DFT results

Task: estimate the r2SCAN, against HSE06's band edges result for Rh on Cu's site in Cu3In2GaSe6 in C2.
Answer: donor ionization energy 0.31 eV, ionization energy of the deepest defect level, measured from the nearer band edge 0.31 eV, defect-related photoluminescence (PL) peak energy 0.49 eV and classical capture barrier 0.40 eV

Task: estimate the r²SCAN result for Ca<sub>3</sub>Ga<sub>2</sub>P<sub>4</sub> in C2/c, no. 15.
Answer: magnetic moment per atom 0.00 μB/atom

Task: estimate the r²SCAN result for CrCuAl in P4/nmm, no. 129.
Answer: max. atomic moment 2.12 μB, magnetization 0.00 T, absolute DOS spin polarization at E<sub>F</sub> 0.00 % and energetic preference for ferromagnetism over the lowest-lying alternative ordering -129 meV per magnetic atom

Q: What does derived from HSE06, and from the study of doping limits (r2SCAN+rVV10, against HSE06's band edges) give for Ba<sub>2</sub>YInTe<sub>5</sub> in Cmc2<sub>1</sub>, no. 36?
A: The energy difference between the n-type and p-type doping limits is 1.79 eV.

Task: estimate the HSE result for Ho<sub>2</sub>MgTiO<sub>6</sub> in P2<sub>1</sub>/c, no. 14 (remark: 4f levels left out).
Answer: calculated electronic band gap 4.99 eV

Q: What does HSE give for CsBC<sub>2</sub>F<sub>8</sub> in P2<sub>1</sub>/m, no. 11?
A: The calculated electronic band gap is 8.36 eV.

Task: estimate the r²SCAN result for WNiP<sub>8</sub> in P-31c, no. 163.
Answer: formation energy -0.27 eV atom⁻¹

Q: What does HSE give for NaBaGaS<sub>3</sub> in Pnma, no. 62?
A: The calculated smallest valence-to-conduction band separation at the same k-point is 3.62 eV, the volumetric mass density is 3.56 g/cm³ and the energy above the lowest-energy combination of other phases is -25 meV/atom.

Task: estimate the r²SCAN result for GaAl<sub>2</sub>N<sub>3</sub> in Cmc2<sub>1</sub>, no. 36.
Answer: clamped-ion permittivity ε<sub>∞</sub> computed with the r2SCAN functional 4.56

Task: estimate the r²SCAN result for SrHfSb<sub>2</sub> in R-3m, no. 166.
Answer: incompressibility 57 GPa

Q: What does HSE give for Y<sub>2</sub>Si<sub>4</sub>CN<sub>6</sub> in P2<sub>1</sub>/c, no. 14?
A: The calculated smallest valence-to-conduction band separation at the same k-point is 4.38 eV and the calculated E<sub>gap</sub> with SO coupling is 4.35 eV.

Task: estimate the r2SCAN+rVV10 result for CdSrO2 in R-3m.
Answer: shear modulus 47 GPa and elastic modulus (E) 124 GPa

Q: What does HSE give for ZrV<sub>3</sub>O<sub>9</sub> in Cc, no. 9 (remark: the magnetic order is undecided)?
A: The magnetic moment per atom is 0.08 μB/atom.

Q: What does r2SCAN+rVV10 give for KIn2Bi3 in P-421m?
A: The crystal elongation from the Wulff construction is 1.07, the equilibrium crystal shape (ECS) flatness is 1, the largest {hkl} Wulff area fraction is 42 %, the weighted surface energy of the Wulff shape is 0.43 J/m², the formation energy at a particle size of 5 nm is -0.103 eV atom⁻¹ and the Wulff shape sphericity Ψ is 0.96.

Q: What does r²SCAN give for neutral Va<sub>C</sub> in ThHf<sub>4</sub>C<sub>5</sub> in R-3m, no. 166 (C-rich)?
A: The defect formation energy is 0.33 eV.

Q: What does r²SCAN give for tetragonal SrHfO<sub>3</sub> in I4/mcm, no. 140?
A: The volume per atom is 13.7 Å3/atom.

Q: What does r2SCAN+rVV10 give for YNbSi in P4/nmm?
A: The formation energy is -0.73 eV atom⁻¹.

Q: What does r2SCAN+rVV10 give for Bi<sub>24</sub>NbSb<sub>7</sub>S<sub>48</sub> in P1, no. 1?
A: The volume per atom is 25.9 Å3/atom.

Task: estimate the r2SCAN+rVV10 result for Ca<sub>3</sub>TeO<sub>6</sub> in P2<sub>1</sub>/c, no. 14.
Answer: volumetric mass density 4.46 g/cm³, energy above the lowest-energy combination of other phases -75 meV/atom and energy of cohesion 5.31 eV atom⁻¹

Task: estimate the r²SCAN result for Y<sub>2</sub>Pt<sub>3</sub>Cu(10-12) in P6<sub>3</sub>/mmc, no. 194.
Answer: vacuum work function 3.12 eV

Task: estimate the r²SCAN result for PdCu in I4<sub>1</sub>/amd, no. 141.
Answer: magnetic moment per atom 0.00 μB/atom

Task: estimate the r²SCAN result for Pd<sub>2</sub>S in Pnma, no. 62.
Answer: formation energy -0.15 eV atom⁻¹

Task: estimate the r²SCAN result for Zr3Te2S4 in P-3m1.
Answer: volumetric mass density 4.57 g/cm³, energy above the lowest-energy combination of other phases 31 meV/atom, energy of cohesion 5.23 eV atom⁻¹ and Fermi-level density of states 0.24 per eV per atom

Task: estimate the r²SCAN result for Co<sub>2</sub>AlGe<sub>2</sub> in P-3m1, no. 164.
Answer: surface energy of the most stable facet and termination 1.03 J/m² and work function Φ for the most stable facet and termination 4.94 eV

Task: estimate the r2SCAN+rVV10 result for Sc2Hf2N3 in C2/m.
Answer: incompressibility 194 GPa

Task: estimate the r2SCAN, against HSE06's band edges result for interstitial S in ScAl3N4 in Cm.
Answer: donor ionization energy 3.50 eV, acceptor level position above E<sub>v</sub> 4.31 eV and ionization energy of the deepest defect level, measured from the nearer band edge 1.52 eV

Task: estimate the r²SCAN result for B<sub>i</sub> in Ta<sub>4</sub>AlC<sub>3</sub> MAX phase.
Answer: change in total magnetization of the cell upon insertion of one B atom 0.00 μB

Task: estimate the r²SCAN result for AlFe$_{2}$Dy in P$\bar{3}$m1, no. 164.
Answer: formation energy -0.19 eV atom⁻¹

Task: estimate the r2SCAN+rVV10 result for sulvanite-type Cu<sub>3</sub>TaTe<sub>4</sub>(100) (remark: may be polar).
Answer: surface energy per unit area 0.68 J/m²

Q: What does learned potential, on a structure that it relaxed and DFT didn't give for Ni<sub>2</sub>FeO<sub>4</sub>(100) in Fd-3m, no. 227 (slab: large)?
A: The ML-potential ΔE<sub>ads</sub>(H<sub>2</sub>O) on the ML-relaxed, not DFT-relaxed, structure is -0.72 eV, the ML-potential ΔE<sub>ads</sub>(NH<sub>3</sub>) on the ML-relaxed, not DFT-relaxed, structure is -0.83 eV and the MLIP adsorption energy difference (H<sub>2</sub>O minus NH<sub>3</sub>) on an MLIP-relaxed structure without DFT relaxation is 0.119 eV.

Task: estimate the the study of doping limits (r2SCAN+rVV10, against HSE06's band edges) result for Sb<sub>4</sub>Se<sub>3</sub>S<sub>3</sub> in P2<sub>1</sub>/m, no. 11.
Answer: CBM energy minus n-type Fermi-level pinning energy 0.311 eV and p-type pinning level E<sub>pin</sub> − E<sub>VBM</sub> 0.20 eV

Task: estimate the r2SCAN+rVV10 result for Cd2Pb2As3N in C2 (remark: with most of the surface rearranged).
Answer: crystal elongation from the Wulff construction 1.04, equilibrium crystal shape (ECS) flatness 1.169, largest {hkl} Wulff area fraction 22 %, weighted surface energy of the Wulff shape 0.49 J/m², formation energy at a particle size of 5 nm 0.257 eV atom⁻¹ and Wulff shape sphericity Ψ 0.94